Simulation summary

| Compound | System | Functional | Remark | Voronoi atomic spin population ρ [electrons] |
|---|---|---|---|---|
| silicon (Si) | divacancy (V2), charge -1, spin 1/2, about Cs symmetry, nucleus: Si with 3 Si at 2.34 to 2.35 Å, 5.89 Å from the atom with the most spin | DD-PBE0 on HSE06 geometries | the ground state is unsure; may not be the lowest state of this charge; may be spin-contaminated; not the lowest state that a search found | -0.339 |